[r2SCAN] Ti6ON2 in P-31m, (2-1-11) surface plane, terminated by 3 Ti over ON2: direction-averaged surface stress (tensile positive) = 2.0 N/m
[r2SCAN] AgScSnS4 in Imma, (011) surface plane, terminated by a half layer of Sn over Ag: direction-averaged surface stress (tensile positive) = 0.2 N/m